DFT results

Formula  Case  Functional  Remark  O 1s XPS binding energy shift vs. the mean over O atoms in the defect-free film [eV]
amorphous indium gallium zinc oxide with an atomic ratio of In:Ga:Zn = 3:2:1  O atom (neighbours Ga at 1.89 Å (which has 5 O), Ga at 1.96 Å (5 O), In at 2.33 Å (5 O), In at 2.64 Å (6 O); 2.73 Å from the defect) at interstitial H (charge -1; as H on metal; nearest metals In at 1.9 Å, In at 2.2 Å, In at 2.7 Å, In at 2.8 Å and Ga at 2.9 Å)  LAK ΔSCF on r²SCAN geometries  not checked against measurements; a learned potential made the glass; usually not the lowest form at this charge; without the cell's charged background, about 0.2 eV higher per unit of positive charge  -0.20